Computed values

When initially bare Cu(100), after adsorbing 1.0 Br per nm² (1.01 nm² cell) is calculated with r²SCAN+rVV10 (remark: from a provisional projection), the pre-modification mean ICOHP of the Cu-Cu back bonds that survive, at surface Cu that becomes bonded to 1 added Br is -0.91 eV and the ICOHP_avg,after of retained Cu–Cu back bonds for surface Cu coordinated by 1 added Br is -0.85 eV.